First-principles data

| crystal | space group | case | method | remark | largest spin moment on one atom [μB] |
|---|---|---|---|---|---|
| CaV2O6 | #12 | neutral point defect H_i, 27 atoms per supercell | PBEsol | doubtful | 0.720 |